## TaW2Ti4V2 [C2/m]
PBEsol results
enthalpy of formation: 0.01 eV atom⁻¹

## Ba2Pt2Au2BiAsSn2 [Pm]
LDA results
remark: doubtful: it includes the strain energy of another functional's geometry
enthalpy of formation: -0.70 eV atom⁻¹

## Zn3Hg2MgTe6 [P3m1]
LDA results
remark: doubtful: it includes the strain energy of another functional's geometry
enthalpy of formation: -0.27 eV atom⁻¹

## BiIn3Ag2 [Fmm2]
WC results
remark: doubtful: it includes the strain energy of another functional's geometry
enthalpy of formation: -0.02 eV atom⁻¹

## ordered Nb0.5Ta0.5 [Cmmm]
vdW-DF-cx results
remark: doubtful: it includes the strain energy of another functional's geometry
enthalpy of formation: 0.01 eV atom⁻¹

## HfV2C [Cmcm]
MACE-MPA-0 (machine-learned potential) results
enthalpy of formation: -0.32 eV atom⁻¹

## CaMg [Pnma]
r2SCAN results
enthalpy of formation: -0.03 eV atom⁻¹

## Al5GaP5As [P3m1]
MS1 results
enthalpy of formation: -0.69 eV atom⁻¹

## HgAgAu5Pd2 [P-1], P-1 configuration, 100% heteroatomic pairs
LDA results
remark: doubtful: it includes the strain energy of another functional's geometry
enthalpy of formation: -0.09 eV atom⁻¹

## PtNiNb6 [Pm-3]
r2SCAN+rVV10 results
enthalpy of formation: -0.26 eV atom⁻¹

## TiMnCl6 [R-3]
SevenNet-l3i5 (machine-learned potential) results
enthalpy of formation: -1.33 eV atom⁻¹

## CdTi4SiC2 [P-6m2]
r2SCAN+SOC results
enthalpy of formation: -0.78 eV atom⁻¹

## Tl2BeGeTe4 [I-42m], I-42m configuration, 33% heteroatomic pairs
PBEsol results
enthalpy of formation: -0.16 eV atom⁻¹

## Zr5S8 [R-3m]
r2SCAN results
enthalpy of formation: -1.87 eV atom⁻¹

## ordered Hg0.25Zn0.75Se0.5Te0.5 [Pmm2]
PBEsol results
enthalpy of formation: -0.42 eV atom⁻¹

## ordered Al0.5In0.5P0.5Sb0.5 [Pm]
MACE-MPA-0 (machine-learned potential) results
enthalpy of formation: -0.24 eV atom⁻¹

## WSeTe [P-3m1]
HSE06+D3(BJ) results
remark: doubtful: it includes the strain energy of another functional's geometry
enthalpy of formation: -0.33 eV atom⁻¹

## Mg2SnBeSe4 [C2/m]
PET-OMat-S+D3(BJ) (machine-learned potential) results
enthalpy of formation: -0.73 eV atom⁻¹

## Al4Au2PtPdLa2 [Amm2]
HSE06 results
enthalpy of formation: -0.96 eV atom⁻¹

## CuV2Ge [Ama2]
r2SCAN results
enthalpy of formation: -0.04 eV atom⁻¹

## Cu2Te3 [R-3m]
LDA results
remark: doubtful: it includes the strain energy of another functional's geometry
enthalpy of formation: 0.00 eV atom⁻¹

## AlYAg2 [Fm-3m]
RPA@r2SCAN results
remark: doubtful: it includes the strain energy of another functional's geometry
enthalpy of formation: -0.33 eV atom⁻¹

## SnGa2Fe5 [I4/mmm]
MACE-MPA-0 (machine-learned potential) results
remark: doubtful: it relaxed to a cell whose proportions differ from the given one's by over 8%
enthalpy of formation: 0.00 eV atom⁻¹

## Zr6CBi [R-3]
MS-B86bl results
enthalpy of formation: -0.37 eV atom⁻¹

## BiSnCsBr6 [P312]
TM results
enthalpy of formation: -1.18 eV atom⁻¹

## Pt4UB [P6/mmm]
MACE-MPA-0 (machine-learned potential) results
enthalpy of formation: -0.53 eV atom⁻¹

## ThSi2-type YSi2 [I41/amd]
r2SCAN+SOC results
enthalpy of formation: -0.58 eV atom⁻¹

## Co4N3 [I4/mmm]
RPA@PBEsol results
remark: doubtful: it includes the strain energy of another functional's geometry
enthalpy of formation: 0.41 eV atom⁻¹

## BiTi [P6_3/mmc], NiAs-type starting geometry
r2SCAN results
enthalpy of formation: -0.22 eV atom⁻¹

## Sn2PbCa3O9 [P-3m1]
optPBE-vdW results
remark: doubtful: it includes the strain energy of another functional's geometry
enthalpy of formation: -2.06 eV atom⁻¹

## antiperovskite Y3TlC [Pm-3m]
rSCAN results
remark: doubtful: it includes the strain energy of another functional's geometry
enthalpy of formation: -0.69 eV atom⁻¹

## Mg4Li3Ge [R-3m]
PET-MAD-S 1.6 (machine-learned potential) results
enthalpy of formation: -0.10 eV atom⁻¹